Calculated properties

We ran r²SCAN on olivine-type Mn$_{2}$SiS$_{4}$ and found that its mass-specific isochoric heat capacity at 298 K is 0.576 J g⁻¹ K⁻¹.
When cubic ordered In$_{0.875}$Al$_{0.125}$Sb in #216 is calculated with r²SCAN+rVV10, the mass-specific isochoric heat capacity at 298 K is 0.212 J g⁻¹ K⁻¹.
We ran r²SCAN on rhombohedral Ca$_{2}$NAt in #166 and found that its mass-specific isochoric heat capacity at 298 K is 0.301 J g⁻¹ K⁻¹.
When KLiBeF4 in P63 is calculated with r²SCAN, the mass-specific isochoric heat capacity at 298 K is 1.02 J g⁻¹ K⁻¹.
We ran r²SCAN on trigonal BiGeSbO$_{6}$ in #149 and found that its mass-specific isochoric heat capacity at 298 K is 0.335 J g⁻¹ K⁻¹.
We ran r²SCAN on tetragonal Nb$_{2}$FeNiSn$_{2}$ intermetallic in #122 and found that its mass-specific isochoric heat capacity at 298 K is 0.257 J g⁻¹ K⁻¹.
When rhombohedral Sr$_{2}$NCl in #166 is calculated with r²SCAN, the mass-specific isochoric heat capacity at 298 K is 0.411 J g⁻¹ K⁻¹.
We ran r²SCAN on Co(IO3)2 in P21 and found that its mass-specific isochoric heat capacity at 298 K is 0.429 J g⁻¹ K⁻¹.
We ran r²SCAN+rVV10 on monoclinic ordered Sr$_{0.5}$Ca$_{0.5}$SnTe$_{2}$ in #10 and found that its mass-specific isochoric heat capacity at 298 K is 0.224 J g⁻¹ K⁻¹.
We ran r²SCAN on rhombohedral CsTe$_{2}$O$_{6}$ in #166 and found that its mass-specific isochoric heat capacity at 298 K is 0.366 J g⁻¹ K⁻¹.
We ran r²SCAN+rVV10 on TlSmS2 in R-3m and found that its mass-specific isochoric heat capacity at 298 K is 0.226 J g⁻¹ K⁻¹.
We ran r²SCAN+rVV10 on monoclinic Cs$_{2}$Gd$_{6}$N$_{2}$Te$_{7}$ in #12 and found that its mass-specific isochoric heat capacity at 298 K is 0.188 J g⁻¹ K⁻¹.
We ran r²SCAN+U on triclinic nickel oxide (Ni$_{6}$O$_{7}$) in #2 and found that its mass-specific isochoric heat capacity at 298 K is 0.546 J g⁻¹ K⁻¹.
When tetragonal zinc manganese oxide (ZnMnO$_{2}$) in #122 is calculated with r²SCAN+U, the mass-specific isochoric heat capacity at 298 K is 0.530 J g⁻¹ K⁻¹.
When monoclinic HgC$_{4}$N$_{3}$H$_{5}$Cl$_{2}$ in #11 is calculated with r²SCAN+rVV10, the mass-specific isochoric heat capacity at 298 K is 0.491 J g⁻¹ K⁻¹.
We ran r²SCAN on rhombohedral lithium tantalum oxide (Li$_{2}$Ta$_{4}$O$_{11}$) in #167 and found that its mass-specific isochoric heat capacity at 298 K is 0.349 J g⁻¹ K⁻¹.
We ran r²SCAN on tetragonal SmMnSbO in #129 and found that its mass-specific isochoric heat capacity at 298 K is 0.264 J g⁻¹ K⁻¹.
When trigonal barium calcium oxide (Ba$_{2}$CaO$_{3}$) in #164 is calculated with r²SCAN, the mass-specific isochoric heat capacity at 298 K is 0.379 J g⁻¹ K⁻¹.
We ran r²SCAN on trigonal barium magnesium oxide (BaMgO$_{2}$) in #152 and found that its mass-specific isochoric heat capacity at 298 K is 0.423 J g⁻¹ K⁻¹.
We ran r²SCAN on monoclinic magnesium palladium oxide (Mg$_{2}$Pd$_{3}$O$_{8}$) in #12 and found that its mass-specific isochoric heat capacity at 298 K is 0.471 J g⁻¹ K⁻¹.
When orthorhombic Cu$_{2}$SiSe$_{3}$ in #36 is calculated with r²SCAN, the mass-specific isochoric heat capacity at 298 K is 0.353 J g⁻¹ K⁻¹.
When orthorhombic MnFe(PO$_{4}$)$_{2}$ in #31 is calculated with r²SCAN+U, the mass-specific isochoric heat capacity at 298 K is 0.646 J g⁻¹ K⁻¹.
We ran r²SCAN on triclinic strontium tungsten nitride (SrWN$_{3}$) in #1 and found that its mass-specific isochoric heat capacity at 298 K is 0.295 J g⁻¹ K⁻¹.
We ran r²SCAN on cubic calcium palladium oxide (Ca$_{6}$PdO$_{8}$) in #225 and found that its mass-specific isochoric heat capacity at 298 K is 0.640 J g⁻¹ K⁻¹.
We ran r²SCAN on Ag3AuS2 in I4132 and found that its mass-specific isochoric heat capacity at 298 K is 0.245 J g⁻¹ K⁻¹.
When orthorhombic barium thulium nickel oxide (BaTm$_{2}$NiO$_{5}$) in #71 is calculated with r²SCAN+U, the mass-specific isochoric heat capacity at 298 K is 0.305 J g⁻¹ K⁻¹.
When Li5CrCl8 in Cmmm is calculated with r²SCAN+U, the mass-specific isochoric heat capacity at 298 K is 0.863 J g⁻¹ K⁻¹.
We ran r²SCAN+rVV10 on orthorhombic barium thulium sulfide (BaTm$_{2}$S$_{4}$) in #62 and found that its mass-specific isochoric heat capacity at 298 K is 0.269 J g⁻¹ K⁻¹.
When monoclinic In$_{3}$AsS$_{3}$ in #8 is calculated with r²SCAN+rVV10, the mass-specific isochoric heat capacity at 298 K is 0.313 J g⁻¹ K⁻¹.
We ran r²SCAN on Eu2SiO3Cl2 in I4/m and found that its mass-specific isochoric heat capacity at 298 K is 0.355 J g⁻¹ K⁻¹.
We ran r²SCAN+U on monoclinic magnesium tungsten oxide (Mg$_{4}$W$_{2}$O$_{9}$) in #15 and found that its mass-specific isochoric heat capacity at 298 K is 0.456 J g⁻¹ K⁻¹.
When hexagonal Al$_{5}$C$_{3}$N in #194 is calculated with r²SCAN, the mass-specific isochoric heat capacity at 298 K is 0.787 J g⁻¹ K⁻¹.